Computed values

r2SCAN meta-GGA gives tetragonal Ti2Ir3Zn (space group P4/mmm, no. 123) a wavelength (dip in reflectance) of 580 nm and a reflectance (dip in reflectance) of 50 %.
r2SCAN meta-GGA predicts that cubic PtAsSe (space group P213, no. 198) has a wavelength (dip in reflectance) of 720 nm and a reflectance (dip in reflectance) of 32 %.
r2SCAN meta-GGA gives rhombohedral AuIn2Ga (space group R3m, no. 160) a wavelength (dip in reflectance) of 480 nm and a reflectance (dip in reflectance) of 72 %.
r2SCAN meta-GGA predicts that cubic PdAg2Bi (space group F-43m, no. 216) has a wavelength (dip in reflectance) of 440 nm and a reflectance (dip in reflectance) of 54 %.